Compound & Space group & System & Method & Tensile surface stress averaged over directions [N/m] \\
\hline
UFe₈Al₄ & I4/mmm, No. 139 & (110) slab, half a layer of Fe termination above 2 Al & DFT-r2SCAN & -0.1 \\